Calculated properties

GdCoIr2B2 in P6/mmm | r2SCAN | G: 134 GPa | Young's modulus: 339 GPa
TaNi2 in Fd-3m | r2SCAN | G: 122.7 GPa | Young's modulus: 315 GPa
Li$_3$ScCl$_6$ in C2/m | r2SCAN | G: 16 GPa | Young's modulus: 39 GPa
YbMgGe in P-62m | r2SCAN | G: 47 GPa | Young's modulus: 111 GPa